First-principles data

Q: What does PET-MAD-S 1.6+D3(BJ) (machine-learned potential) give for tetragonal AgAl<sub>2</sub>CuSe<sub>4</sub> (I-42m, No. 121)?
A: The cell volume per atom is 22.6 Å3/atom.

Q: What does DFT-PBEsol give for Mg2Ga3AlO8 (R3m)?
A: The θ<sub>D</sub>^el is 643.4 K.

Q: What does DFT-PBEsol give for monoclinic HfN<sub>6</sub>Ti<sub>3</sub>Zr<sub>2</sub> (C2/m, No. 12) (remark: doubtful: it relaxed to a cell whose proportions differ from the given one's by over 8%)?
A: The density of electronic states g(E) within roughly 0.4 eV on either side of the Fermi level is 0.382 states/eV per atom, the G<sub>VRH</sub> is 172.1 GPa, the polycrystalline Young's modulus (Hill) is 427.8 GPa, the maximum phonon frequency at Γ (simulation cell) is 555.3 cm⁻¹, the ΔE<sub>mix</sub> vs. R-3m HfTiN<sub>2</sub> and R-3m ZrTiN<sub>2</sub> is -0.208 meV/atom and the Voigt-Reuss-Hill Poisson ratio ν<sub>VRH</sub> is 0.243.

Task: estimate the vdW-DF-C09 result for thortveitite (O<sub>7</sub>Sc<sub>2</sub>Si<sub>2</sub>).
Answer: calculated band gap 4.30 eV

Q: What does SOGGA give for trigonal K<sub>3</sub>MoNaO<sub>8</sub>W (P3m1, No. 156) (+0.5% uniaxial deformation along [11-20])?
A: The E<sub>strain</sub> is 0.010 meV/atom and the applied uniaxial stress (σ > 0 for tension) is 0.223 GPa.

Task: estimate the DFT (r2SCAN) result for cubic AlO<sub>6</sub>Sr<sub>2</sub>Ti (Fm-3m, No. 225).
Answer: electron-phonon coupling strength λ 0.158 and electron mean free path at 300 K 7.285 nm

Task: estimate the DFT (r2SCAN) result for rhombohedral HLaO (R-3m, No. 166) (lattice parameters set to AcOH values).
Answer: static relative permittivity 20.6

Task: estimate the DFT (LDA) result for Li2AgAsS4 (I-42m).
Answer: enthalpy of formation -0.65 eV per atom

Q: What does DFT (r2SCAN) give for rhombohedral sodium silver scandium chloride (NaAg2ScCl6) (R-3, no. 148)?
A: The static relative permittivity is 9.9.

Task: estimate the SevenNet-l3i5 (machine-learned potential) result for monoclinic O<sub>8</sub>Sc<sub>3</sub>Y (Cm, No. 8) (-1.6% isotropic strain within the (010) plane).
Answer: cell volume per atom 11.3 Å3/atom

Q: What does DFT-PBEsol give for cubic CsORb (F-43m, No. 216)?
A: The direction-averaged hole mass m<sub>h</sub> (harmonic mean) is 2.344 m_0, the G<sub>VRH</sub> is 6.22 GPa, the polycrystalline Young's modulus (Hill) is 17.30 GPa, the elastic stiffness constant C<sub>11</sub> is 64.87 GPa and the elastic stiffness constant C<sub>12</sub> is 7.27 GPa.

Task: estimate the hybrid DFT (HSE06) result for monoclinic Pb<sub>4</sub>SeSnTe<sub>4</sub> (C2/m, No. 12) (remark: doubtful).
Answer: direction-averaged hole mass m<sub>h</sub> (harmonic mean) 0.120 m_0

Task: estimate the DFT-PBEsol result for orthorhombic LaO<sub>4</sub>Ta (+1.5% isotropic strain within the (100) plane).
Answer: frequency of the lowest Γ-point optical mode (negative values denote imaginary frequencies) 64.67 cm⁻¹

Q: What does DFT (r2SCAN) give for hexagonal NTi (P-62m, No. 189) (lattice parameters set to TiO values) (remark: without LO-TO splitting)?
A: The ω<sub>max</sub>(Γ) is 765 cm⁻¹.

Task: estimate the DFT (r2SCAN) result for TiNiIrSn (I-4m2) (on the lattice of TiIrRhSn).
Answer: net magnetic moment μ 0.26 μB per atom

Q: What does optPBE-vdW give for MgRh2Si (P4/mmm)?
A: The cell volume per atom is 14.1 Å3/atom.

Experimentally, SSi (phase not stated) has a density of 1.85 g/cm³.
Task: estimate the rev-vdW-DF2 result for orthorhombic SSi (Cmc2<sub>1</sub>, No. 36).
Answer: mass density 2.245 g/cm3, ⟨d<sub>NN</sub>⟩ 2.174 Å, lattice constant a 3.333 Å, unit cell dimension b 13.48 Å, unit cell dimension c 3.960 Å and mean Si-site bond distance (CN = 3) 2.242 Å

Q: What does hybrid DFT (HSE06) give for NiAs-type NbS (P6<sub>3</sub>/mmc, No. 194) (+2% uniaxial deformation along [1-100])?
A: The density of electronic states g(E) within roughly 0.2 eV on either side of the Fermi level is 0.545 states/eV per atom, the mean Fermi velocity ⟨v<sub>F</sub>⟩ is 6.557 10⁵ m/s, the E<sub>strain</sub> is 3.956 meV/atom and the applied uniaxial stress (σ > 0 for tension) is 4.172 GPa.

Task: estimate the DFT (LDA) result for Rb2SnCl2Br4 (C2/m).
Answer: calculated minimum vertical band gap 1.393 eV

Q: What does r2SCAN+rVV10 give for Hg2Ge2Bi3As (C2)?
A: The enthalpy of formation is 0.17 eV per atom.

Task: estimate the DFT (r2SCAN) result for monoclinic O<sub>8</sub>PbSi<sub>2</sub>Sn (P2/m, No. 10).
Answer: compression modulus 237 GPa

Q: What does DFT (r2SCAN) give for tetragonal CrFe<sub>2</sub>NSc (P4/mmm, No. 123) (lattice parameters set to MoFe<sub>2</sub>ScN values)?
A: The ⟨d<sub>NN</sub>⟩ is 2.158 Å and the mean Cr-site bond distance (CN = 2) is 2.056 Å.

Q: What does r2SCAN+SOC give for trigonal BaCu<sub>2</sub>MgP<sub>2</sub> (P-3m1, No. 164) (-0.5% isotropic strain within the (11-20) plane)?
A: The density of electronic states g(E) within roughly 0.2 eV on either side of the Fermi level is 0.078 states/eV per atom.

Task: estimate the PET-OMat-S (machine-learned potential) result for Sn2SiGe2 (R3m) (remark: without LO-TO splitting).
Answer: ω<sub>max</sub>(Γ) 353 cm⁻¹

Task: estimate the DFT (r2SCAN) result for V3Mo5 (P4/mmm).
Answer: lattice constant a 3.085 Å, unit cell dimension c 12.32 Å, mass density 8.963 g/cm3 and ⟨d<sub>NN</sub>⟩ 2.665 Å

Q: What does DFT (r2SCAN) give for orthorhombic La<sub>2</sub>Pd<sub>2</sub>Si (Immm, No. 71)?
A: The lattice constant a is 4.528 Å, the unit cell dimension b is 5.674 Å, the unit cell dimension c is 8.683 Å, the mass density is 7.723 g/cm3 and the ⟨d<sub>NN</sub>⟩ is 2.803 Å.

Q: What does DFT (LDA) give for monoclinic CdNa<sub>2</sub>S<sub>2</sub>Se<sub>2</sub>Sn (C2, No. 5) (remark: doubtful: it includes the strain energy of another functional's geometry)?
A: The ΔE<sub>mix</sub> vs. I-4 Na<sub>2</sub>CdSnS<sub>4</sub> and I-4 Na<sub>2</sub>CdSnSe<sub>4</sub> is 1.503 meV/atom.

Q: What does DFT (r2SCAN) give for Rb2SrCdAs2 (P-4m2)?
A: The direction-averaged hole mass m<sub>h</sub> (harmonic mean) is 0.964 m_0.

Task: estimate the SevenNet-l3i5 (machine-learned potential) result for orthorhombic Fe<sub>2</sub>O<sub>5</sub>Sr<sub>3</sub> (Immm, No. 71).
Answer: cell volume per atom 15.1 Å3/atom

Q: What does DFT (r2SCAN) give for trigonal MoN<sub>3</sub>NbZr (P3m1, No. 156)?
A: The cell volume per atom is 10.9 Å3/atom.

Q: What does r2SCAN+D3(BJ)-ATM give for moganite (O<sub>2</sub>Si) (C2/c, No. 15) (+1.5% isotropic strain within the (010) plane)?
A: The E<sub>strain</sub> is 1.702 meV/atom and the average in-plane normal stress (+ tensile, − compressive) is 1.482 GPa.

Task: estimate the DFT-PBEsol result for ZnCd2C3N6 (C2/m) (-1% biaxial strain in the (010) plane) (remark: without LO-TO splitting).
Answer: ω<sub>max</sub>(Γ) 2034 cm⁻¹